First-principles data

| Compound | Space group | System | Theory | Remark | Substitution energy [eV] |
|---|---|---|---|---|---|
| Sc2SrTe4 | P21/m, #11 | barium dopant on a strontium site, 1 out of 4 | HSE06 | doubtful: it includes the strain energy of another functional's geometry | -0.22 |
| lautite (CuAsS) | Pnma | Mn substituting for Cu, 1 in 8 | r2SCAN | - | -0.21 |
| Cu3Si | Pmmn | Fe substituting for Cu (site 1 of 2), 1 in 24 | PET-OMat-S (machine-learned potential) | - | 0.15 |
| Ba2Nb5O9 | P4/mmm, #123 | tantalum dopant on a niobium site (5-fold site), 1 out of 10 | r2SCAN | - | 0.01 |
| CuNi4Ta | F-43m, #216 | iron dopant on a nickel site, 1 out of 16 | r2SCAN | - | 0.57 |
| GaPSe3Te | P1, #1 | silicon dopant on a gallium site, 1 out of 6 | HSE06 | doubtful: it includes the strain energy of another functional's geometry | 1.83 |
| Bi4GeSe7 | P-3m1, #164 | lead dopant on a bismuth site (site 2 of 2), 1 out of 12 | HSE06 | doubtful: it includes the strain energy of another functional's geometry | 0.55 |
| chalcopyrite CuInS2 | I-42d, #122 | beryllium dopant on a copper site, 1 out of 8 | r2SCAN | - | 0.04 |
| Cr2Ti | Fd-3m, #227 | arsenic dopant on a chromium site, 1 out of 16 | PET-OMat-S (machine-learned potential) | - | -1.06 |
| NbRh | Pmma | Cu substituting for Rh (site 1 of 2), 1 in 12 | HSE06 | - | 1.48 |
| Cs2Pt3Se4 | Fmmm, #69 | bromine dopant on a selenium site, 1 out of 16 | vdW-DF-cx | doubtful: it includes the strain energy of another functional's geometry | 1.02 |
| chalcopyrite AgInSe2 | I-42d | Sc substituting for Ag, 1 in 10 | vdW-DF2 | doubtful: it includes the strain energy of another functional's geometry | -2.31 |
| Au2NiPd6Sn6 | P3m1, #156 | gallium dopant on a tin site (site 4 of 6), 1 out of 18 | r2SCAN | doubtful | -0.42 |
| BaGaZn | P63/mmc, #194 | cesium dopant on a barium site, 1 out of 8 | PBEsol | - | 1.63 |
| BaPt2Cd4 | P42/mnm | Hg substituting for Cd, 1 in 16 | TM | doubtful: it includes the strain energy of another functional's geometry | 0.08 |
| O4Sn3 | P21/c, #14 | silicon dopant on a tin site (3-fold site), 1 out of 12 | HSE06 | doubtful: it includes the strain energy of another functional's geometry | -0.70 |